theta-alumina, complex of Al-site Ga and an Al monovacancy, charge -2, spin 1/2, on the Al site with 4 O at a mean 1.77 Å and the Al site with 4 O at a mean 1.77 Å, about C1 symmetry, nucleus: Al with 6 O at 1.85 to 2.02 Å, 1.9 Å from the atom with the most spin by r²SCAN on HSE06 geometries (remark: the isotropic part lacks core polarization) → isotropic component of the aluminum-27 hyperfine interaction -24.0 MHz, ²⁷Al dipolar hyperfine coupling b (A$_{∥}$ = a$_{iso}$ + 2b) 1.01 MHz
aluminum nitride, complex of N-site O and Al-site Si, charge +1, spin 1/2, about Cs symmetry, nucleus: Al with 1 O at 1.82 Å and 3 N at 1.86 to 1.89 Å, 3.35 Å from the atom with the most spin, mean of 2 alike by HSE (remark: this charge is never the stable one; the isotropic part lacks core polarization) → isotropic component of the aluminum-27 hyperfine interaction -4.34 MHz, ²⁷Al dipolar hyperfine coupling b (A$_{∥}$ = a$_{iso}$ + 2b) 0.88 MHz